First-principles data

## gaseous Co(allyl)(CO), name: (allyl)(carbonyl)cobalt
r2SCAN-D4//ωB97X-D3(BJ) results
remark: not checked against measurements; not a one-electron transition, so may not be a spectrum's first strong band
anion VDE: 1.62 eV

## gaseous B(SiH3), name: (silyl)boron
PBE0-D3(BJ)//ωB97X-D3(BJ) results
remark: not checked against measurements
anion VDE: 1.29 eV